Formula & Symmetry & Case & Functional & Result \\
\hline
HfZr4TiN6 & Pm & C substituting for N (next to 2 Ti and 4 Zr), 1 in 12 & r²SCAN & substitution energy E_sub 1.41 eV \\
OsBaTeO6 & P312 & neutral O self-interstitial (O_i), 27-atom cell & PBEsol & total magnetization of the cell 2.001 Bohr magnetons; maximum spin magnetic moment on a single atom 0.865 Bohr magnetons \\